DFT results

* bare Si(100), with buckled dimers (p(2×2)), etch step (*Si)2(*SiCl)SiCl → (*Si)2SiCl2 + *Si (Cl moving from its neighbour; once the site has reacted with 1 Cl2), 1.18 nm² cell: rev-vdW-DF2//r2SCAN+rVV10 (remark: r2SCAN+rVV10 missed its lab check on barriers; the product is barely a minimum) reverse activation barrier, Ea,rev 0.00 eV
* TaSi2 (P6222), randomly placed Ta vacancies, 3.2 per 100 lattice sites, or 10% of the Ta sites: r2SCAN on PBEsol geometries density of states at the Fermi level 0.26 states/(eV atom)
* V_O near the nitrided SiO2/polar-face 4H-SiC interface, 0.6 Å into the amorphous SiO2 from interface 2, the C face, (000-1), of 4H-SiC against nitrided SiO2, at a site bonded to 1 C + 1 Si: HISS (remark: one site in one model; shallow levels aren't counted) q (stable for all EF in the 4H-SiC gap) 0.00 e
* SiO2 on Si(001) (model 4), Si dangling bond (backed by three Si, a centre of the Pb family) near the interface, 1.3 Å into the Si from interface 1, total charge 0, reaction: Si• + H2 → Si-H + H: hybrid DFT (HSE06) (remark: one path at one site in one model; the released atom ends up bonded, not free; this method missed its lab check) activation energy of the forward reaction 0.59 eV, reverse energy barrier 0.44 eV, total-energy change from initial to final state 0.15 eV